| Crystal | Space group | System | Method | Remark | ²⁷Al C$_Q$ [MHz] |
|---|---|---|---|---|---|
| α-Al2O3 | R-3c | N on O's site next to N on O's site, charge -1, spin 1/2, about C1 symmetry, nucleus: Al with 2 N at 1.84 to 1.99 Å and 4 O at 1.87 to 2.09 Å, 1.99 Å from the atom with the most spin | PBEsol on HSE06 geometries | the sign means little, as η is near 1 | -8.38 |